Crystal; Space group; Case; Method; Result
CuAgAs2S2; Pmn21; (001) in-plane biaxial strain of -0.5%; DFT (PBE); "longest distance from S to its first shell of neighbours 2.540 Å; strain normal to the (001) plane 0.595 %"
BiCuTe2; R-3m; at 6 gigapascals; DFT (PBEsol); "density of states within about 0.2 eV of the Fermi level 0.367 states/eV per atom; mean Fermi velocity 7.995 10⁵ m/s"